Computed values

According to r²SCAN+rVV10, a perovskite cell of 8 SrTiO3 units with co-substitution of 4 Sr by Na and 4 Ti by Nb (single quasirandom supercell with P1 symmetry at zero stress) (remark: not checked against measurements) has an avg. bond distance for Sr of 2.675 Å, a shortest Sr–ligand distance of 2.487 Å, an effective coordination number of Sr of 10.3, a max. Sr displacement from ideal site of 0.24 Å, an avg. bond distance for Na of 2.601 Å and a shortest Na–ligand distance of 2.392 Å.

According to r²SCAN+rVV10, Ruddlesden-Popper Sr5Ti4O13 with Sr-site Pb substitution (x = 2/2 per formula unit) (energetically most favorable arrangement found, stress-free cell (P-1)) (remark: not checked against measurements) has an avg. bond distance for Sr of 2.723 Å, a shortest Sr–ligand distance of 2.530 Å, an effective coordination number of Sr of 10.8, a max. Sr displacement from ideal site of 0.07 Å, an avg. bond distance for Pb of 2.550 Å and a shortest Pb–ligand distance of 2.363 Å.